First-principles data

| formula | symmetry | theory | result |
|---|---|---|---|
| orthorhombic MgNiAl2 | No. 63 | DFT (PBE) | theoretical density 3.57 g/cm3; energy above the convex hull of competing phases 15 meV/atom; cohesive energy Ec 3.65 eV per atom; electronic DOS g(EF) 0.35 per eV per atom |
| AgBaGdTe3 | Cmcm | r2SCAN meta-GGA | theoretical density 6.55 g/cm3; cohesive energy Ec 4.11 eV per atom |
| Sr3Mn2O7 | I4/mmm | r²SCAN+U | theoretical band gap Eg 1.06 eV |
| Co3FeSe8 | R-3 | r²SCAN+rVV10 | volume per atom 16.5 A^3/atom |